Computed values

Task: estimate the rVV10 result for Ag2HgSnS2Te2 (Fmm2).
Answer: formation energy per atom -0.16 eV/atom